DFT results

- MgCu2(100) (Fd-3m) on top of Co2Si(001) (Pnma): r²SCAN+rVV10 W_sep 3.11 J m-2, smallest cross-interface atomic separation 2.29 Å, contact potential difference (CPD) -0.49 eV